DFT results

(NH2 + H)/GaN(10-10) (one Ga-NH2 bond per top Ga, one N-H bond per top N), Cl atom (bonded to Hf; one of 2 alike) of intact adsorbed HfCl4, coverage 1.01 per nm² by r2SCAN+rVV10 → bond length Cl-Hf 2.36 Å, height above the adsorbate-free surface's top heavy atom 3.3 Å